DFT results

Task: estimate the r2SCAN result for an O atom (bonded to 1 In and 2 Zn; 2.63 Å from the defect) at interstitial H (charge -1; as a hydroxyl; nearest metals Zn at 2.3 Å, Zn at 2.4 Å, Zn at 2.7 Å, In at 2.7 Å and In at 3.0 Å) in amorphous ternary oxide containing indium and zinc in a mole ratio of 2 to 1 (remark: such values missed their lab check; a learned potential made the glass; it may ionize in a larger cell; metals trap two of the electrons, and in HSE06 such forms are almost never as stable as charge +1; the sign means little, as η is near 1).
Answer: ¹⁷O QCC (C_Q) -5.45 MHz and asymmetry ηQ of the quadrupole coupling tensor 0.95

Task: estimate the HSE06 on r2SCAN geometries result for an O atom (bonded to 1 In and 2 Ga at 1.87 to 2.09 Å) in amorphous ternary oxide containing indium and gallium in a mole ratio of 1 to 2 (quenched structure 5, no defects) (remark: such values missed their lab check; a learned potential made the glass).
Answer: ¹⁷O QCC (C_Q) 4.17 MHz

Q: What does r2SCAN give for an O atom (bonded to 1 Ga and 2 Zn; 2.27 Å from the defect) at an O vacancy with one H 4.3 Å away (charge +1; as H on metal; the missing O was bonded to 3 Ga and 1 Zn; the metals nearest to the vacant site are Ga at 2.1 Å, Zn at 2.2 Å, Ga at 2.4 Å, Ga at 2.5 Å and Ga at 3.1 Å) in reduced-density amorphous InGaZnO4 (ρ = 5.53 g cm⁻³) (remark: such values missed their lab check; a learned potential made the glass; the structure isn't a minimum in HSE06)?
A: The ¹⁷O QCC (C_Q) is 4.67 MHz and the asymmetry ηQ of the quadrupole coupling tensor is 0.29.

Task: estimate the r2SCAN result for an O atom (bonded to 2 In and 2 Zn; 2.87 Å from the defect) (the lower in coupling of 2 such) at an O vacancy holding one H (charge -1; as H on metal; the missing O was bonded to 2 In and 2 Zn; nearest metals Zn at 1.9 Å, In at 2.1 Å, Zn at 2.4 Å, In at 2.5 Å and Zn at 2.9 Å) in amorphous ternary oxide containing indium and zinc in a mole ratio of 1 to 2 (remark: such values missed their lab check; a learned potential made the glass; it may ionize in a larger cell; metals trap two of the electrons, and in HSE06 such forms are almost never as stable as charge +1; includes a lasting rearrangement of the glass).
Answer: ¹⁷O QCC (C_Q) -2.42 MHz and asymmetry ηQ of the quadrupole coupling tensor 0.81

Q: What does HSE06 on r2SCAN geometries give for an O atom (bonded to 2 Ga and 1 Zn; 3.58 Å from the defect) at an O vacancy (charge 0; the missing O was bonded to 2 In and 1 Ga; nearest metals In at 1.3 Å, In at 1.8 Å, Ga at 2.9 Å, Zn at 3.3 Å and Zn at 3.5 Å) in a-InGaZnO (In:Ga:Zn = 1:3:2) (remark: such values missed their lab check; a learned potential made the glass)?
A: The ¹⁷O QCC (C_Q) is 5.48 MHz.

Q: What does r2SCAN give for an O atom (bonded to 2 In, 1 Ga and 1 Zn; to 1 In, 1 Ga and 1 Zn without the defect; 3.07 Å from the defect) at an O vacancy (charge +2; the missing O was bonded to 2 In and 2 Zn; nearest metals Zn at 1.8 Å, Zn at 2.0 Å, In at 2.4 Å, In at 2.4 Å and Ga at 3.1 Å) in a-InGaZnO (In:Ga:Zn = 5:1:3) (remark: such values missed their lab check; a learned potential made the glass; includes a lasting rearrangement of the glass)?
A: The ¹⁷O QCC (C_Q) is 3.28 MHz and the asymmetry ηQ of the quadrupole coupling tensor is 0.79.

Q: What does r2SCAN give for an O atom (bonded to 2 Ga and 1 Zn; 2.94 Å from the defect) at interstitial H (charge -1; as a hydroxyl; nearest metals Ga at 2.3 Å, Zn at 2.5 Å, In at 2.6 Å, Ga at 3.1 Å and In at 3.1 Å) in a-InGaZnO (In:Ga:Zn = 2:3:1) (remark: such values missed their lab check; a learned potential made the glass; metals trap two of the electrons, and in HSE06 such forms are almost never as stable as charge +1; includes a lasting rearrangement of the glass)?
A: The ¹⁷O QCC (C_Q) is -5.44 MHz and the asymmetry ηQ of the quadrupole coupling tensor is 0.84.

Q: What does LAK on r2SCAN geometries give for an O atom (bonded to 4 Zn; 2.74 Å from the defect) at interstitial H (charge -1; as H on metal; nearest metals Zn at 1.6 Å, Zn at 1.7 Å, Zn at 2.4 Å, Zn at 2.4 Å and Zn at 3.0 Å) in amorphous ternary oxide containing gallium and zinc in a mole ratio of 1 to 5 (remark: such values missed their lab check; a learned potential made the glass; usually not the lowest form at this charge)?
A: The ¹⁷O QCC (C_Q) is -2.38 MHz.

Task: estimate the r2SCAN result for an O atom (bonded to 1 In and 2 Ga at 1.82 to 2.13 Å) (the 2nd highest in coupling of 3 such) in amorphous ternary oxide containing indium and gallium in a mole ratio of 1 to 5 (quenched structure 8, no defects) (remark: such values missed their lab check; a learned potential made the glass).
Answer: ¹⁷O QCC (C_Q) 4.93 MHz and asymmetry ηQ of the quadrupole coupling tensor 0.29

Task: estimate the LAK on r2SCAN geometries result for an O atom (bonded to 2 In and 1 Zn; 3.12 Å from the defect) at an O vacancy (charge 0; the missing O was bonded to 2 In and 2 Zn; nearest metals Zn at 1.8 Å, In at 1.9 Å, Zn at 2.1 Å, In at 2.4 Å and Ga at 3.4 Å) in a-InGaZnO (In:Ga:Zn = 4:2:3) (remark: such values missed their lab check; a learned potential made the glass).
Answer: ¹⁷O QCC (C_Q) -2.78 MHz

Task: estimate the r2SCAN result for an O atom (bonded to 2 In, 1 Ga and 1 Zn at 1.82 to 2.53 Å) in a-InGaZnO (In:Ga:Zn = 2:1:2) (quenched structure 5, no defects) (remark: such values missed their lab check; a learned potential made the glass).
Answer: ¹⁷O QCC (C_Q) 2.83 MHz and asymmetry ηQ of the quadrupole coupling tensor 0.15

Q: What does HSE06 on r2SCAN geometries give for an O atom (bonded to 2 Ga and 1 Zn at 1.87 to 1.98 Å) in amorphous ternary oxide containing gallium and zinc in a mole ratio of 1 to 2 (quenched structure 4, no defects) (remark: such values missed their lab check; a learned potential made the glass)?
A: The ¹⁷O QCC (C_Q) is 3.95 MHz.

Task: estimate the r2SCAN result for an O atom (bonded to 3 In; to 4 In without the defect; 3.34 Å from the defect) at interstitial H (charge -1; as a hydroxyl; nearest metals Zn at 2.4 Å, In at 2.6 Å, In at 2.9 Å, In at 3.0 Å and In at 3.0 Å) in amorphous ternary oxide containing indium and zinc in a mole ratio of 5 to 1 (remark: such values missed their lab check; a learned potential made the glass; the structure isn't a minimum in HSE06; it may ionize in a larger cell; metals trap two of the electrons, and in HSE06 such forms are almost never as stable as charge +1; includes a lasting rearrangement of the glass).
Answer: ¹⁷O QCC (C_Q) 2.61 MHz and asymmetry ηQ of the quadrupole coupling tensor 0.61

Q: What does LAK on r2SCAN geometries give for an O atom (bonded to 2 In and 2 Zn; 3.02 Å from the defect) at interstitial H (charge +1; as a hydroxyl; nearest metals Zn at 2.4 Å, In at 2.5 Å, Zn at 2.7 Å, In at 2.7 Å and Ga at 3.0 Å) in a-InGaZnO (In:Ga:Zn = 2:1:3) (remark: such values missed their lab check; a learned potential made the glass; includes a lasting rearrangement of the glass)?
A: The ¹⁷O QCC (C_Q) is -3.06 MHz.

Task: estimate the LAK on r2SCAN geometries result for an O atom (bonded to 1 In and 2 Ga; 2.69 Å from the defect) at an O vacancy holding one H (charge +1; as H on metal; the missing O was bonded to 2 In and 2 Ga; nearest metals Ga at 1.8 Å, Ga at 2.1 Å, In at 2.5 Å, In at 2.6 Å and In at 3.6 Å) in a-InGaZnO (In:Ga:Zn = 3:2:1) (remark: such values missed their lab check; a learned potential made the glass).
Answer: ¹⁷O QCC (C_Q) 3.96 MHz

Q: What does LAK on r2SCAN geometries give for an O atom (bonded to 1 Ga and 2 Zn; 2.97 Å from the defect) at interstitial H (charge -1; as H on metal; nearest metals Zn at 1.6 Å, Zn at 1.7 Å, Ga at 3.2 Å, Ga at 3.2 Å and Ga at 3.5 Å) in amorphous Ga-Zn oxide (Ga:Zn = 1:1) (remark: such values missed their lab check; a learned potential made the glass; usually not the lowest form at this charge; includes a lasting rearrangement of the glass)?
A: The ¹⁷O QCC (C_Q) is 5.07 MHz.